First-principles data

formula  case  functional  remark  electron barrier [eV]  hole barrier [eV]
fluorine interstitial at the NiSi(101)/Si(111) interface  1.95 × 10¹⁴ atoms per square centimeter  DFT (r2SCAN)  another sort of site lies lower; a lone dopant may differ; an idealized interface; this method failed its lab check  0.66  0.12